1. C24H28LiN8S4Sm (I-4): r2SCAN+rVV10 E_form -0.18 eV/atom
2. CuCo3Y3 (Cmcm): DFT (r2SCAN) E_form -0.12 eV/atom
3. ZnAgAsO4 (I-4): DFT (r2SCAN) E_form -1.22 eV/atom
4. Rb2AlU3O12 (R-3m): DFT (r2SCAN) E_form -2.96 eV/atom